Calculated properties

α-cristobalite SiO2(101) with 4.9 single silanols per nm², reaction O-Co(iPr-amd)* + H2S → O-Co(SH)* + HiPr-amd (co-reactant's ligand exchange; following O-H* + Co(iPr-amd)2 → O-Co(iPr-amd)* + HiPr-amd; the grafted Co is bonded to one O and one OH of the surface; iPr-amd = N,N'-diisopropylacetamidinato), 1.63 nm² cell by HSE06-D3(BJ)//r²SCAN+rVV10 (remark: not checked against measurements; the reference surface isn't in its lowest form; the reference surface relaxed to a lower form) → adsorption energy of the reactant before it reacts (negative values mean binding) -0.53 eV, reaction energy from separated reactants to separated products 0.31 eV, reaction energy ΔE, separated reactants → separated products, at the most favorable site found 0.27 eV, reaction energy ΔE, separated reactants → adsorbed products (before desorption) -0.96 eV, desorption energy E_des (gaseous product) 1.27 eV
Si(111), with one H on each top Si atom, etch step (*Si)SiBr3 + Br(g) → *Si• + SiBr4(g) (Br• breaking the last Si-Si back bond; once the site has reacted with 2 HBr), 1.15 nm² cell by RPBE//r²SCAN+rVV10 (remark: not checked against measurements; without the halogen atom's spin-orbit coupling) → ΔE_ads before reaction (negative if bound) -0.21 eV, reaction energy from the separated reactants to the separated products -2.96 eV
Ge(111), with one F on each top Ge atom, etch step (*Ge)3GeF + HCl(g) → (*Ge)2GeClF + *GeH (HCl breaking the Ge-Ge back bond), 1.25 nm² cell by ωB97M-V//r²SCAN+rVV10 (remark: not checked against measurements) → ΔE_ads before reaction (negative if bound) -0.16 eV, energy of the product relative to the separated reactants 0.23 eV